First-principles data

According to r2SCAN, the recoil ejection of TiH from the surface of initially clean TiN(100) with 1.4 H atoms added per nm² (kick along the outward normal to the group TiH as a whole, which has 5 Ti-N bonds to the surface and whose Ti lies 1.75 Å below the highest atom, 0.71 nm² cell at 0 K) has a mean length of its Ti-N bonds to the surface (before the kick) of 2.15 Å, a Ti-H bond length within the group (before the kick) of 1.75 Å, a total Bader charge of the group (before the kick) of 1.32 e, a Bader charge of the kicked Ti (before the kick) of 1.84 e and a mean Bader charge of the N bonded to it (before the kick) of -1.71 e.